Crystal, Symmetry, Theory, Result
Zn2Si2P2SbAs, No. 1, r²SCAN, hole eff. mass (directional harmonic avg.) 0.208 mₑ; maximum zone-centre vibrational frequency of the computational cell 465.1 1/cm; energy relative to the composition-weighted average of ZnSiPAs and ZnSiPSb in their Cc forms 13.69 meV/atom
AlTlBi2, No. 122, r2SCAN-L, density of electronic states g(E) within roughly 0.2 eV on either side of the Fermi level 0.109 states/eV per atom